{"compound": "LuYIn4Ga2", "space_group": "Pmm2", "system": "+1% biaxial strain in the (001) plane", "method": "vdW-DF-C09", "computed energy band gap [eV]": 0.00}
{"compound": "Mn2Ta", "space_group": "#194", "system": "+0.8% (0001) biaxial strain", "method": "DFT (PBEsol)", "DOS near EF (about ±0.4 eV) [states/eV per atom]": 1.434, "energy relative to the unstrained structure [meV atom⁻¹]": 2.159, "average in-plane normal stress (+ tensile, − compressive) [GPa]": 3.566}
{"compound": "Ga4NbSc", "space_group": "#22", "method": "r2SCAN meta-GGA", "DOS near EF (about ±0.2 eV) [states/eV per atom]": 0.647}
{"compound": "CSi11", "space_group": "R3", "method": "PBE0", "computed energy band gap [eV]": 1.56}